Calculated properties

rhombohedral platinum nickel telluride PtNiTe2 (R3m), point defect V_Ni×, vs. pure elements, 28 atoms/cell by MACE-MPA-0 (machine-learned potential) (remark: doubtful: it includes the strain energy of another functional's geometry) -> formation energy 0.3 eV
trigonal ordered In0.25Ga0.75Se0.5S0.5 (P3m1), point defect V_S× (next to 3 In), vs. pure elements, 32 atoms/cell by DFT (LDA) (remark: doubtful: it includes the strain energy of another functional's geometry) -> formation energy 2.4 eV
orthorhombic Co-Ag-Cu compound CoAgCu2 (Pmm2), point defect C_i×, vs. pure elements, 32 atoms/cell by MACE-MPA-0 (machine-learned potential) -> formation energy 0.7 eV
argutite (germanium dioxide), point defect V_O×, supercell of 24 atoms, under oxygen-rich conditions by MACE-MPA-0 (machine-learned potential) -> formation energy 4.5 eV
trigonal TaMoS3Se (P3m1), point defect V_Ta×, vs. pure elements, 24 atoms/cell by PET-MAD-S 1.6 (machine-learned potential) (remark: doubtful: it includes the strain energy of another functional's geometry) -> formation energy 5.5 eV
monoclinic ordered CdS0.5Se0.25Te0.25 (Pm), point defect Te_Cd× (next to 1 S, 1 Se and 2 Te), vs. pure elements, 32 atoms/cell by PET-OMat-S+D3(BJ) (machine-learned potential) -> formation energy 2.4 eV
tetragonal WGeSi (I4mm), point defect V_Si×, vs. pure elements, 27 atoms/cell by DFT-PBE (remark: doubtful: it includes the strain energy of another functional's geometry) -> formation energy 1.6 eV
Pb2ZrTiO6 (Cm), neutral O vacancy (next to 2 Zr), 30-atom cell, from the pure elements by SevenNet-l3i5+D3(BJ) (machine-learned potential) (remark: doubtful) -> formation energy 5.3 eV
monoclinic ordered In0.25Ga0.25Al0.5N (Pm), point defect Al_Ga×, vs. pure elements, 32 atoms/cell by DFT-PBE -> formation energy -1.9 eV
rhombohedral ordered Sc0.75Al0.25N (R-3m), point defect V_Al×, vs. pure elements, 32 atoms/cell by r²SCAN+D3(BJ)-ATM (remark: doubtful) -> formation energy 8.7 eV
trigonal ordered MoS1.5Te0.5 (P3m1), point defect V_S× (site 3 of 3), vs. pure elements, 24 atoms/cell by DFT (LDA) (remark: doubtful: it includes the strain energy of another functional's geometry) -> formation energy 3.8 eV
hafnium zirconium tantalum sulfide HfZr2TaS8, point defect V_S× (site 2 of 4) in a sheet, vs. pure elements, 24 atoms/cell by DFT-PBE (remark: doubtful: it includes the strain energy of another functional's geometry) -> formation energy 2.9 eV
hexagonal ordered W0.25Mo0.75N (P-6m2), point defect Mo_W×, vs. pure elements, 32 atoms/cell by DFT (r2SCAN) (remark: doubtful: it includes the strain energy of another functional's geometry) -> formation energy -0.2 eV
β-BaZn2As2 (I4/mmm), point defect V_Zn×, vs. pure elements, 25 atoms/cell by DFT-PBEsol -> formation energy 1.3 eV
rhombohedral yttrium scandium aluminum oxide Y2ScAlO6 (R3), point defect V_Y× (site 2 of 2), vs. pure elements, 40 atoms/cell by DFT (r2SCAN) -> formation energy 13.4 eV
NbVN2 (P-6), neutral Nb vacancy (site 1 of 3), 36-atom cell, from the pure elements by r²SCAN+D3(BJ)-ATM -> formation energy 3.0 eV
orthorhombic hafnium titanium nitride HfTiN (Cmmm), point defect Ti_Hf×, vs. pure elements, 24 atoms/cell by DFT-PBE -> formation energy 0.1 eV
zinc-blende cadmium selenide, point defect V_Se×, supercell of 32 atoms, under selenium-rich conditions by DFT (r2SCAN) -> formation energy 3.2 eV
trigonal ordered Mg0.25Zn0.75O (P3m1), point defect Mg_i×, vs. pure elements, 32 atoms/cell by MACE-MPA-0 (machine-learned potential) -> formation energy 1.7 eV
tetragonal platinum nickel antimonide Pt3Ni3Sb2 (P-4m2), point defect V_Pt× (next to 6 Ni, 2 Pt and 4 Sb), vs. pure elements, 32 atoms/cell by DFT-PBEsol -> formation energy 0.4 eV
hexagonal WSSe (P-6m2), point defect V_W× (next to 6 Se), vs. pure elements, 24 atoms/cell by DFT (r2SCAN) (remark: doubtful: it includes the strain energy of another functional's geometry) -> formation energy 4.9 eV
1T-HfS2 (P-3m1), neutral S interstitial, under -3% of biaxial strain in the (0001) plane, 27-atom cell, Hf-rich by DFT (LDA) (remark: doubtful: it includes the strain energy of another functional's geometry) -> formation energy 4.2 eV
Al3P2As (P3m1), neutral Cu interstitial, 24-atom cell, from the pure elements by DFT (r2SCAN) (remark: doubtful: it includes the strain energy of another functional's geometry) -> formation energy 2.0 eV
orthorhombic yttrium scandium nitride YSc2N3 (Pmmm), point defect Sc_Y×, vs. pure elements, 24 atoms/cell by MACE-MPA-0+D3(BJ) (machine-learned potential) -> formation energy -0.7 eV